Calculated properties

Compound & Space group & System & Method & Remark & Result \\
\hline
Si-I & - & O interstitial adjacent to a monovacancy, global-minimum configuration found for each charge state & DD-r²SCAN & - & relaxation volume in charge state 0 -14.2 Å³; (dE_f/dε_∥)_min over orientations, (001) biaxial strain, tension positive, q = 0 3 meV/%; maximum dE_f/dε over defect orientations for biaxial tensile strain in the (001) plane, charge state 0 327 meV/%; minimum ∂E_form/∂ε over orientations, uniaxial tension along [110] with lateral relaxation, charge state 0 2 meV/%; strain derivative of the defect formation energy for uniaxial stress along [110] (tensile strain positive), charge state 0, maximum over defect orientations 155 meV/% \\
4H-SiC & - & Ni interstitial, global-minimum configuration found for each charge state & HSE06 & not checked against measurements & relaxation volume (charge state +2, electron reservoir at the VBM) 7.4 Å³; defect relaxation volume in charge state +2 at EF = E_CBM 8.2 Å³; formation energy shift per percent of tensile biaxial (001) strain, q = +2, at EF = EV -298 meV/%; slope of defect formation energy vs. tensile strain, uniaxial stress along [100], charge +2, Fermi level at the valence band edge -118 meV/% \\
ferroelectric orthorhombic HfO2 & - & Sn interstitial, at the lowest point of the migration energy curve & HSE06 & a rival form or path lies close; not checked against measurements & relaxation volume in charge state 0 29.2 Å³ \\
α-quartz SiO2 & P3221 & O monovacancy adjacent to an As-for-Si substitution, global-minimum configuration found for each charge state & HSEsol & not checked against measurements & relaxation volume in charge state 0 -3.5 Å³ \\